According to r²SCAN, In4PAs2Sb (P-42m) has a cell volume per atom of 29.4 Å³/atom.
At the PBEsol level, Sc4AsSb2Bi (P2/m) ((001)-plane biaxial strain: -2.4%) shows a lowest q = 0 optical phonon frequency ν_opt (minus sign if imaginary) of 62.92 cm^-1.
At the PET-OMAD-S+D3(BJ) (machine-learned potential) level, Li2Ag2TiS4 (I-42m) shows a compression modulus of 37 GPa.
According to PBEsol, ordered TiIn0.5Al0.5 (P4/mmm) has a formation energy per atom of -0.32 eV atom⁻¹.